Within DFT (r2SCAN), MnCoAl (I4mm, No. 107) is found to have a strain ε of the best symmetry-retaining coincidence lattice with Si(001) of 9.2 %, an area of the smallest cell lattice-matched to silicon (001) to within 2% of 74 Å², a misfit strain for the best simple symmetry-preserving match to Si(001) of 9.2 % and an ε_misfit on Si(001) (best simple lattice match) of 9.2 %.